Computed values

Fe3Co2Pt [P-3m1] by EAM (force field) => C<sub>44</sub> 69.03 GPa
gold niobium selenide Au<sub>3</sub>NbSe<sub>4</sub> [P-43m] by PBE+D3(BJ)-ATM => C<sub>44</sub> 12.79 GPa
L12 TiZn<sub>3</sub> [Pm-3m] by WC => C<sub>44</sub> 95.70 GPa, VRH Poisson's ratio 0.301, polycrystalline longitudinal sound velocity 5.262 km s⁻¹, aggregate shear-wave velocity V<sub>S</sub> 2.809 km s⁻¹, Debye temperature (elastic) 385.7 K
ordered ZnS<sub>0.8</sub>Se<sub>0.2</sub> [R3m] by PET-OMat-S (machine-learned potential) => C<sub>44</sub> 27.83 GPa
iridium zinc silicide Ir<sub>2</sub>ZnSi<sub>2</sub> [P-3m1] by PET-MAD-S 1.6 (machine-learned potential) => C<sub>44</sub> 72.09 GPa
Pb<sub>7</sub>C<sub>3</sub>Ge<sub>4</sub> [R3m] by PET-MAD-S 1.6 (machine-learned potential) => C<sub>44</sub> 22.00 GPa, VRH Poisson's ratio 0.308, polycrystalline longitudinal sound velocity 3.269 km s⁻¹, aggregate shear-wave velocity V<sub>S</sub> 1.720 km s⁻¹, Debye temperature (elastic) 192.7 K
intermetallic LiAg<sub>2</sub>Sn [Fm-3m], on the lattice of LiPd2Sn by PBEsol => C<sub>44</sub> 68.35 GPa, VRH Poisson's ratio 0.404
ordered InP<sub>0.5</sub>As<sub>0.5</sub> [P-4m2] by GFN1-xTB (tight binding) => C<sub>44</sub> 22.44 GPa, VRH Poisson's ratio 0.365, empirical-model Hv 2.705 GPa, polycrystalline longitudinal sound velocity 4.057 km s⁻¹, aggregate shear-wave velocity V<sub>S</sub> 1.872 km s⁻¹, Debye temperature (elastic) 208.7 K